rutile SnO2 [P42/mnm], N on O's site, charge +3, spin 1, about C1 symmetry, nucleus: Sn with 4 O at 1.92 to 2.07 Å and 1 N at 2.22 Å, 2.22 Å from the atom with the most spin; DD-PBE0 on HSE06 geometries (remark: this charge is never the stable one; the isotropic part lacks core polarization); isotropic ¹¹⁹Sn hyperfine coupling constant A_iso -71.2 MHz; axial hyperfine parameter b(¹¹⁹Sn) in A∥ = a + 2b -21.3 MHz